Calculated properties

According to DD-RSH-CAM, germanium substituting for magnesium in cubic ordered Mg0.75Cd0.25Te (P-43m) (alloy with ordered site occupancies) (remark: spin-orbit coupling matters here, and is left out) has a charge-state transition level (+2/+1) referenced to the VBM of 1.12 eV, a charge-state transition level (+2/+1) under the CBM of 2.24 eV, a charge-state transition level (+1/0) referenced to the VBM of 1.44 eV, a charge-state transition level (+1/0) under the CBM of 1.91 eV, a charge-state transition level (0/-1) referenced to the VBM of 3.24 eV and a charge-state transition level (0/-1) under the CBM of 0.12 eV. At the r2SCAN molecular dynamics level, one impact of a neutral 25 eV Ar atom on Si(100)-(2×1), with one OH and one H on each dimer, and every OH on the same side of the row (incident along the normal, aimed at a point 0.1 Å from the highest Si atom, on a line that passes 0.97 Å from H 2.0 Å above the top and 0.73 Å from O 1.5 Å above the top, slab at 0 K) (remark: not checked against measurements; a longer run might end differently; one trajectory, not a mean) shows a number of ruptured slab bonds left unhealed between the remaining atoms after relaxation of 5 and a number of new slab bonds among the atoms that stay, after relaxing of 5. At the hybrid DFT (HSE06) level, a pair made of a hydrogen interstitial defect and phosphorus substituting for silicon in hafnon (hafnium(IV) silicate) (charge -1, spin 1/2, about C1 symmetry, nucleus: O with 1 Si at 1.63 Å and 2 Hf at 2.12 to 2.27 Å, 3.17 Å from the atom with the most spin) (remark: this charge is never the stable one) shows a Fermi contact hyperfine coupling a_iso of ¹⁷O of -19.1 MHz, an electron–nuclear dipolar coupling constant T for ¹⁷O (A∥ = A_iso + 2T) of -3.11 MHz, an integrated spin magnetization in the atom's Voronoi volume of 0.031 electrons, a site-projected net spin of s character (PAW sphere) of 0.002 electrons and a PAW-sphere p spin population of the atom of 0.013 electrons. According to TASK, a Si vacancy near the Si2N2O/Si(001) interface (3.5 Å into the Si from interface 2, at a site bonded to 4 Si) (remark: one site in one model; one charge is only metastable; includes a wider rearrangement of the stack; its rebonding leaves an atom further out short of a bond; the same calculation in HSE06 missed its lab check) has a Fermi energy relative to the Si VBM at which charge states +2 and +1 are equally stable of -0.61 eV. According to optB88-vdW//rev-vdW-DF2, dissociation of adsorbed CH3CH into CH3C* and H* on Al-terminated NiAl(100) (remark: the same calculation in rev-vdW-DF2 missed its lab check) has a forward barrier E_a,fwd, referenced to the adsorbed reactant of 1.42 eV. According to harmonic transition-state theory on optB88-vdW//rev-vdW-DF2, the reaction Rh(MeCp)(chd)* → Rh(MeCp)* + chd* on Rh(111) precovered with 7.6 CO per nm² (1.57 nm² cell, chd: 1,3-cyclohexadiene) (remark: the same calculation in rev-vdW-DF2 missed its lab check on clean surfaces' barriers; the barrier may be too high, as the path starts above the reactants' lowest state; any barrier to entering the layer is left out; may be too fast, as any rise to the separated fragments isn't counted) has a decadic logarithm of the reactive sticking coefficient at 300 °C in the absence of blocking by the layer of 0.0. According to r2SCAN+rVV10, the band of the rock of CH3 bonded to Si (the 2nd highest in wavenumber of 3 such; 3 modes per cell) at the reacting site after the step SiMe3(NMe2) → SiMe3* + NMe2* on bare β-Si3N4(0001) (1.5 nm² cell) (remark: such values missed their lab check in r2SCAN+rVV10; the product may have lower forms) has a harmonic frequency ω of the band's lowest-frequency mode of 791 cm^-1 and a position of the band's highest-lying mode in the harmonic approximation of 833 cm^-1. According to r2SCAN+rVV10, 4H-SiC(000-1):H (1 ML H on the top C layer) after substitution of 1.0 H nm⁻² by Cl (surface unit cell of 0.98 nm²) (remark: on the hexagonally stacked one of this polytype's two terraces) has a mean net atomic charge (Bader) before modification, surface C that gains 1 added Cl neighbors of -2.19 e, an average Bader charge on surface C atoms with 1 added Cl, after surface modification of -1.93 e, an initial mean bond distance to back-bonded Si neighbours, intact bonds, for surface C that takes up 1 added Cl of 1.873 angstrom and an avg. C-Si back bond length, modified surface, intact bonds, surface C with 1 added Cl of 1.888 angstrom. According to PBEsol on HSE06 geometries, a pair made of the gallium vacancy and beryllium substituting for gallium in wurtzite gallium mononitride (charge -2, spin 1, about C1 symmetry, nucleus: Ga with 4 N at 1.92 to 1.99 Å, 3.74 Å from the atom with the most spin) has a ⁶⁹Ga quadrupolar coupling constant C_Q of 20.2 MHz and an integrated spin magnetization in the atom's Voronoi volume of -0.002 electrons. At the HISS level, Se on O's site in bixbyite In2O3 (Ia-3) (net spin 0 μB at charge +2 and 1 μB at charge +1) (remark: one charge is never the lowest (negative U); the host also self-traps holes; from an extrapolated curve; such barriers missed their lab check, and real ones can be far lower) shows a hole capture barrier from Marcus theory (initial charge state +1) of 0.06 eV. According to harmonic transition-state theory on optB88-vdW//rev-vdW-DF2, the reaction Pt(CH3)3(Cp)* → Pt(CH3)2(Cp)* + CH3* on Si-terminated PtSi(011) (axes b < a < c) precovered with 17.7 Pt per nm² (1.58 nm² surface supercell) (remark: the same calculation in rev-vdW-DF2 missed its lab check on clean surfaces' barriers; an adsorbed state may be short-lived; the barrier may be far too high, as the path may not begin at the reactant's lowest pose; may be too fast, as any rise to the separated fragments isn't counted) has a decadic logarithm of the forward rate coefficient in s⁻¹ at 200 °C of 3.9, a decadic logarithm of the forward rate coefficient in s⁻¹ at 300 °C of 5.6 and a decadic logarithm of the forward rate coefficient in s⁻¹ at 400 °C of 6.9. At the RPBE//rev-vdW-DF2 level, Si2Cl6 on IrSi(011) (axes b < a < c), Si termination, precovered with 19.1 Ir per nm² (1.57 nm² surface supercell) (remark: the same calculation in rev-vdW-DF2 missed its lab check on clean surfaces; the surface itself rearranges; it binds differently on the clean surface) shows an E_ads − E_ads(clean surface), positive if weaker of 0.22 eV. At the r2SCAN with HSE06 band edges level, interstitial Mo in InAl3As4 (P-43m) (an ordered alloy) (remark: a lower state may be missing; less sure for a partly filled d or f shell) shows a charge-state transition level (+2/+1) referenced to the VBM of 0.50 eV, a charge-state transition level (+2/+1) under the CBM of 1.65 eV, a charge-state transition level (+1/0) referenced to the VBM of 1.06 eV and a charge-state transition level (+1/0) under the CBM of 1.09 eV. At the rev-vdW-DF2 level, the reaction N2H4* → NH2NH* + H* on Mo(321) precovered with 10.8 F per nm² (1.11 nm² cell) (remark: this method missed its lab check on clean surfaces' barriers; the layer rearranges into a higher form than its reference, and a lower one may exist) shows a forward barrier E_a,fwd, referenced to the adsorbed reactant of 0.82 eV. At the LDA on r2SCAN+rVV10 geometries level, a shorted capacitor of wurtzite Al0.67Sc0.33N (0001) between Ti-ended TiN(111) electrodes (8 cation planes thick, ordered alloy with zigzag chains of the rarer cation, rock-salt TiN strained to fit the film, abrupt single-domain model, with 1 N removed and 1 O added for each outermost cation at its top interface, polarized away from the top interface) (remark: not checked against measurements; the electrode is strained by up to 5.6%) shows a change in electron barrier height at the top interface relative to the stoichiometric interface of 0.26 eV. At the DFT (r2SCAN) level, an In atom (bonded to 5 O; 3.42 Å from the defect) at interstitial H (charge -1; as H on metal; nearest metals Ga at 1.5 Å, Ga at 2.3 Å, Ga at 2.9 Å, Ga at 3.3 Å and In at 3.4 Å) in indium gallium oxide (amorphous, 1 In per 5 Ga) (remark: such values missed their lab check, which had only other elements; a learned potential made the glass; usually not the lowest form at this charge) shows a ¹¹⁵In quadrupole coupling C_Q (eQV_zz/h) of 261 MHz and a quadrupole asymmetry parameter η of 0.65. At the ωB97M-V/SMD//B3LYP-D4 with 12 explicit outer waters level, the aqueous equilibrium [Sr(C2H7O7P2)(H2O)6]⁺ ⇌ [Sr(C2H6O7P2)(H2O)5] + H2O + H⁺ (ligand, in any protonation state: 1-hydroxyethane-1,1-diphosphonate) (remark: this method missed its lab check; the method's mean absolute error on like measurements is 1.6 log units) shows a pKa value at 25 °C of 2.1 and a ΔG° of reaction at 25 °C of 12.2 kJ/mol. According to rev-vdW-DF2, the step CH3CH(CH3)OH* → CH3C(CH3)OH* + H* on p-cymene-precovered Ru(0001) (0.6 p-cymene/nm²) (1.59 nm² cell, cymene: p-cymene) (remark: this method missed its lab check on clean surfaces' barriers; any barrier to entering the layer is left out) has an E_TS relative to the gas-phase reactant of -0.01 eV. According to LC-ωPBE-D3(BJ)/SMD//B3LYP-D4, the aqueous cleavage of the In-N bond of In(OH)2(H2O)-NHIn(OH)2(H2O) (a cluster model of InN) by OH⁻ (3 further explicit waters, etchant at 1 mol/L, hydrolysis) (remark: this method missed its lab check; includes the metal's uptake of water; the metal may hold too few waters; forms with a further bridge, which can be much lower, were left out) has a ΔG(separated reactants → reactant complex) at 25 °C of -45.7 kJ/mol, a Gibbs energy of the transition state relative to the separated reactants (In-N breaking and H transfer, 25 °C) of 19.5 kJ/mol and a product-complex free energy at 25 °C, referenced to the free reactants of -54.3 kJ/mol. According to DD-PBE0 on HSE06 geometries, iron substituting for aluminum in wurtzite aluminium nitride (P63mc) (charge +1, spin 2, about C3v symmetry, nucleus: Fe with 4 N at 1.89 to 1.91 Å, part of the defect and with the most spin) has an integrated spin magnetization in the atom's Voronoi volume of 3.669 electrons. According to RPBE ΔSCF on r2SCAN+rVV10 geometries, a C atom (bonded to 2 H and 2 C; one of 4 alike) of intact adsorbed HexSH on bare Cu(111) (coverage 0.67 per nm²) (remark: its lab check passed, but had no case like this) has a C 1s core-level binding energy relative to E_F (calibrated against one experimental peak) of 284.58 eV. At the ωB97M-V//ωB97X-D3(BJ) level, the gas-phase insertion SiHCl3 + SiHCl → SiHCl2SiHCl2 (remark: this method missed its lab check on activation energies) shows a Δ‡H at 298 K (singlet PES, referenced to separated reactants) of 10.1 kJ/mol. At the HSE06 on r2SCAN geometries level, an In atom (neighbours O at 2.11, 2.12, 2.15 and 2.16 Å; nearest metal Zn at 3.27 Å; 2.12 Å from the defect) with the most spin in its sphere at an O vacancy holding one H (charge 0; as H on metal; the missing O was bonded to 3 In; nearest metals In at 2.0 Å, In at 2.1 Å, In at 2.1 Å, Ga at 3.5 Å and In at 3.8 Å) in amorphous In-Ga-Zn oxide (In:Ga:Zn = 3:1:1) (remark: a learned potential made the glass; it may ionize in a larger cell; this form is never the stable one in HSE06) shows a spin-up minus spin-down s-electron count in the atomic PAW sphere of 0.174 electrons, an atomic p spin population (PAW sphere) of 0.070 electrons and a l = 2 spin population in the atom's PAW augmentation sphere of 0.011 electrons. According to r2SCAN + a Boltzmann size-effect model, platinum cobalt oxide delafossite (monocrystalline with (11-20) top facet, current flow in the plane of that facet and normal to [1-100], zero surface specularity) (remark: not checked against measurements; its bulk resistivity comes from a calculation that missed its lab check) has a film resistivity ρ at t = 5 nm, T = 295 K of 78200 uOhm cm, a film resistivity ρ at t = 10 nm, T = 295 K of 41900 uOhm cm and a film resistivity ρ at t = 20 nm, T = 295 K of 23300 uOhm cm.